Simulation summary

Q: What does CHGNet 0.3.0 (machine-learned potential) give for HfMoZrWO8 in P2, monoclinic (remark: without LO-TO splitting)?
A: The highest phonon wavenumber at q = 0 (without LO–TO splitting) is 658 cm-1.

Q: What does rVV10 give for SnGe4SeTe4 in Cm, monoclinic (-2% (100) biaxial strain)?
A: The effective mass of electrons is 0.21 mₑ.

Q: What does MACE-MPA-0+D3(BJ) (machine-learned potential) give for InAlO3 in R3c, rhombohedral (lattice parameters set to InGaO3 values)?
A: The lowest ω_opt(Γ) (< 0 if imaginary) is 133.0 cm-1.

Q: What does rSCAN give for Ta2WGe6 in C222, orthorhombic?
A: The mean density of states in a window of roughly ±0.2 eV centred on EF is 0.273 states/eV per atom.

Task: estimate the DFT (PBEsol) result for Hf3Zr2CN4 in Immm, orthorhombic (+1.2% (001) biaxial strain).
Answer: volume per atom 12 Å³/atom

Q: What does DFT (PBEsol) give for Mg2HfTiO6 in I4/m, tetragonal?
A: The volume per atom is 11 Å³/atom.

Q: What does DFT (PBEsol) give for IrCo2NiAl4 in Pmmm, orthorhombic (-0.75% (001) biaxial strain)?
A: The a-axis lattice constant is 2.870 angstrom, the b-axis length is 5.705 angstrom, the unit-cell parameter c is 5.855 angstrom, the ρ_calc is 8.259 g/cc, the nearest-neighbor distance averaged over all atoms is 2.468 angstrom and the shortest Co nearest-neighbour distance is 2.439 angstrom.

Task: estimate the DFT (PBEsol) result for zinc blende gallium(III) arsenide in F-43m, cubic (biaxially strained by -3% in the (001) plane, cell otherwise fixed).
Answer: lowest ω_opt(Γ) (< 0 if imaginary) 286.3 cm-1

Q: What does r2SCAN meta-GGA give for Cr3AlB4 in Pmmm (+3% uniaxial strain along [010])?
A: The mean density of states in a window of roughly ±0.2 eV centred on EF is 0.432 states/eV per atom.

Q: What does rVV10 give for W3MoTe8 in P-6m2?
A: The GH is 28.34 GPa, the polycrystalline Young's modulus (Hill) is 68.98 GPa, the elastic stiffness constant C11 is 119.4 GPa, the elastic stiffness constant C12 is 27.28 GPa and the elastic stiffness constant C13 is 14.21 GPa.

Q: What does DFT (PBE) give for Ta2Nb4C3 in P-3m1, trigonal (uniaxial strain ∥ [1-100]: -0.75%)?
A: The mean transverse normal strain is 0.208 %.

Task: estimate the DFT (PBE) result for FeGa2 in P4/mmm, tetragonal (lattice parameters set to FeSi2 values).
Answer: mean density of states in a window of roughly ±0.2 eV centred on EF 0.657 states/eV per atom, mean Fermi speed 3.300 10⁵ m/s, DOS spin polarization near EF -31.81 % and highest spin moment of any atom 0.517 μ_B

Task: estimate the r2SCAN meta-GGA result for In3Na5O4 in I4/mmm, tetragonal.
Answer: mean density of states in a window of roughly ±0.4 eV centred on EF 0.325 states/eV per atom

Task: estimate the EAM (force field) result for Fe7Ni in Cmmm.
Answer: GH 72.75 GPa, polycrystalline Young's modulus (Hill) 190.3 GPa, ν_VRH 0.308, longitudinal wave velocity of the polycrystalline aggregate 5.733 km/s, S-wave velocity of the polycrystalline material 3.022 km/s and θD from the mean sound velocity 442.9 K

Task: estimate the DFT (PBE) result for ZrRu3C in Pm-3m, cubic.
Answer: a-axis lattice constant 4.088 angstrom, ρ_calc 9.877 g/cc and nearest-neighbor distance averaged over all atoms 2.213 angstrom

Q: What does HSE06@PBE give for KGaSe2 in I-42d, tetragonal (+1.6% (001) biaxial strain)?
A: The calculated bandgap energy is 2.5 eV.

Q: What does PET-OMat-S (machine-learned potential) give for Pb3Si5 in Pmm2, orthorhombic (+1% (001) biaxial strain)?
A: The volume per atom is 28 Å³/atom.

Task: estimate the DFT-LDA result for GeSiS4 in I-4, tetragonal.
Answer: calculated bandgap energy 2.0 eV

Q: What does DFT (PBEsol) give for TaTi3Si4 in Pmmm, orthorhombic (at a pressure of 1.5 GPa)?
A: The mean density of states in a window of roughly ±0.2 eV centred on EF is 0.568 states/eV per atom.

Q: What does PET-OMat-S (machine-learned potential) give for a nanosheet of cupric bromide?
A: The lowest ω_opt(Γ) (< 0 if imaginary) is -35.10 cm-1.

Q: What does DFT (PBEsol) give for RuTiSi4 in R-3m, rhombohedral?
A: The ΔHf is -0.4 eV per atom.

Task: estimate the DFT (PBE) result for PbSi2C3 in Imm2, orthorhombic (uniaxial strain ∥ [010]: +2.4%) (remark: without LO-TO splitting).
Answer: highest phonon wavenumber at q = 0 (without LO–TO splitting) 780 cm-1

Q: What does rSCAN give for CdSnO2 in P4mm, tetragonal?
A: The calculated smallest valence-to-conduction band gap at the same k-point is 1.319 eV.

Q: What does DFT (PBE) give for Ni3Cu in I4/mmm, tetragonal?
A: The volume per atom is 11 Å³/atom.